When Bi2 Ga1 Ti3 Zr3 [P-62m, No. 189] is calculated with DFT (r2SCAN), the formation energy from the elements is -0.51 eV atom⁻¹.
We ran BLYP on Fe8 Ga1 Sc3 [R3m, No. 160] (remark: doubtful: it includes the strain energy of another functional's geometry) and found that its formation energy from the elements is -0.19 eV atom⁻¹.
We ran hybrid DFT (HSE06) on TaRh4Al5 [P4/mmm] (remark: doubtful: it includes the strain energy of another functional's geometry) and found that its formation energy from the elements is -1.14 eV atom⁻¹.
When Bi1 Cu1 S3 Sr1 [P21/m, No. 11] is calculated with hybrid DFT (HSE06) (remark: doubtful: it includes the strain energy of another functional's geometry), the formation energy from the elements is -0.99 eV atom⁻¹.
We ran OFR2 on P1 Se2 Ti2 [R-3m, No. 166] (remark: doubtful: it includes the strain energy of another functional's geometry) and found that its formation energy from the elements is -1.23 eV atom⁻¹.
When Ni4In2SnBi5 [P-42m] is calculated with BEEF-vdW (remark: doubtful: it includes the strain energy of another functional's geometry), the formation energy from the elements is 0.05 eV atom⁻¹.
We ran PET-OMat-S (machine-learned potential) on Fe2Co4CGe2 [I4/mmm] and found that its formation energy from the elements is -0.08 eV atom⁻¹.
When Ag1 Al3 Ni2 [P3m1, No. 156] is calculated with DFT (LDA) (remark: doubtful: it includes the strain energy of another functional's geometry), the formation energy from the elements is -0.20 eV atom⁻¹.